Q: What does r2SCAN give for ScInNa$_2$SeS$_3$ (Pm)?
A: The ΔE$_f$ is -1.5 eV per atom.

Task: estimate the optB86b-vdW result for BaAgSn (P63/mmc).
Answer: ΔE$_f$ -0.5 eV per atom

Task: estimate the PBEsol result for MgCuIn (I4mm).
Answer: ΔE$_f$ 0.0 eV per atom

Q: What does AM05 give for Ag$_3$Au$_2$Mg$_3$ (P$\bar{6}$2m)?
A: The ΔE$_f$ is -0.3 eV per atom.

Q: What does rVV10 give for NiCoAu$_2$Ca$_2$P$_4$ (C222) (remark: doubtful: it includes the strain energy of another functional's geometry)?
A: The ΔE$_f$ is -0.4 eV per atom.

Q: What does r²SCAN+SOC give for W$_2$NbHfC$_4$ (Cmmm)?
A: The ΔE$_f$ is -0.3 eV per atom.

Q: What does vdW-DF-cx give for AgIr$_3$Sr$_2$ (R$\bar{3}$m)?
A: The ΔE$_f$ is -0.2 eV per atom.

Q: What does HSE06 give for MoNb$_4$ (I4/m) (remark: doubtful: it includes the strain energy of another functional's geometry)?
A: The ΔE$_f$ is -0.1 eV per atom.